Formula, System, Theory, Remark, Reaction energy (each species adsorbed separately) [eV]
the reaction HCOOH* → HCO* + OH* on Ir(111) precovered with 1.9 acac per nm², "1.61 nm² cell, acac: acetylacetonate", optB88-vdW//rev-vdW-DF2, not checked against measurements, -0.07